r²SCAN+rVV10 predicts that Pb substituting for Sn in L12 Pd3Sn (space group Pm-3m) (1 in 8) has a substitution energy E_sub of 0.8 eV. HSE06 hybrid DFT predicts that Ge substituting for Bi (11-fold site) in a sheet of CuBi (1 in 16) (remark: doubtful) has a substitution energy E_sub of 0.7 eV. r²SCAN+rVV10 gives an I-on-Te substitution in Mo2S7TeW2 (space group #6) (1/4 substitution) (remark: doubtful: it includes the strain energy of another functional's geometry) a substitution energy E_sub of 1.1 eV. DFT (PBEsol) predicts that a Cu-on-Ag substitution (next to 10 Ag) in Ag5Sc (space group #123) (1/20 substitution) has a substitution energy E_sub of 0.3 eV. HSE06 hybrid DFT predicts that a Hg-on-Ga substitution in Ca3GaO (space group #221) (1/7 substitution) has a substitution energy E_sub of -0.2 eV. PET-OMat-S (machine-learned potential) gives a Cd-on-Ga substitution in GaRu2Y5 (space group #69) (1/4 substitution) a substitution energy E_sub of 0.5 eV. r²SCAN+rVV10 gives Nb substituting for Ni in wolframite-type NiMoO4 (space group P2/c) (1 in 4) (remark: not the ground state; doubtful: it includes the strain energy of another functional's geometry) a substitution energy E_sub of -3.0 eV. SOGGA gives an Ag-on-Fe substitution (next to 8 Fe) in Fe9Ni2Pt (space group #123) (1/18 substitution) (remark: doubtful: it includes the strain energy of another functional's geometry) a substitution energy E_sub of 1.2 eV.